PET-MAD-S 1.6 (machine-learned potential) run on Nb6GaBi (Pm-3) finished: ΔEf = -0.1 eV/atom
HSE06 hybrid DFT run on MnPt3Ni12 (P4/mmm) finished: DOS near EF (about ±0.4 eV) = 0.405 states/eV per atom, spin polarization P close to the Fermi level = -52.72 %, largest local spin magnetic moment μ_spin = 3.914 Bohr magnetons